First-principles data

Sc-terminated ScSi(010) with one Si atom 0.4 Å below the surface replaced by Sb, c < a < b setting, Sb moves off the lattice site on relaxation by rev-vdW-DF2 (remark: run without spin, though it may be magnetic) → perpendicular height of antimony measured from the outermost atoms of the clean surface 1.39 Å, Sb displacement from the ideal lattice site 1.78 Å, r(Sb–nearest Sc) 2.92 Å, Bader net atomic charge Q(Sb) -1.33 e, maximum host-atom displacement 0.12 Å